First-principles data

Calculations on Ba1 Mg1 Na2 O8 P2 (P3̄) with HSE yield a calculated Eg of 7.1 eV.
Calculations on Sc4CBi2 (I4/mmm) with r²SCAN yield a R(450 nm) of 40 %, a R(550 nm) of 35 %, a R(633 nm) of 34 % and a R(650 nm) of 33 %.
With r²SCAN, we obtain for Ba2CuAu2 (C2/m) a stiffness coefficient c44 of 17.4 GPa, a stiffness coefficient c55 of 16.7 GPa, a stiffness coefficient c66 of 15.9 GPa, a stiffness coefficient c15 of -5.5 GPa, a stiffness coefficient c25 of -1.7 GPa and a stiffness coefficient c35 of -4.2 GPa.
With r2SCAN shifted to the HSE06 gap, we obtain for Cu1 Pt1 Sb1 Se3 (P2₁2₁2₁) a long-wavelength refractive index of 4.35, an ε∞ of 18.9, a real part of the complex refractive index at 589 nm of 4.33, a static electronic birefringence of 0.399, a refractive-index anisotropy at 589 nm of 0.080 and a direct absorption onset at α = 1 μm⁻¹ of 1.13 eV.
With r²SCAN, we obtain for Ba3Ga2Pb2 (Immm) a Ba 5d contribution to N(EF) in states per eV per Ba atom of 0.43, a Ga 4s contribution to N(EF) in states per eV per Ga atom of 0.041, a Ga 4p contribution to N(EF) in states per eV per Ga atom of 0.22, a Pb 6s contribution to N(EF) in states per eV per Pb atom of 0.008 and a Pb 6p contribution to N(EF) in states per eV per Pb atom of 0.16.
With r2SCAN+U, we obtain for Co1 Mg2 Nb2 O8 (C2/c) a NN Nb–O separation of 1.82 Å, a NN Mg–O separation of 1.98 Å and a NN Co–O separation of 2.07 Å.
With r2SCAN+rVV10, we obtain for As1 Sn3 Te4 Y8 (R3̄m) a stiffness coefficient c11 of 112 GPa, a stiffness coefficient c12 of 32.4 GPa, a stiffness coefficient c13 of 43.1 GPa, a stiffness coefficient c33 of 98.5 GPa, a stiffness coefficient c44 of 52.5 GPa and a stiffness coefficient c14 of -18.1 GPa.
With r²SCAN, we obtain for Sc2NpPuO8 (Cmmm) a μ_0M_s of 0.36 T.